Calculated properties

Task: estimate the r2SCAN+rVV10 result for Li2SnS3 (C2/c).
Answer: shear modulus 36 GPa and Young's modulus 86 GPa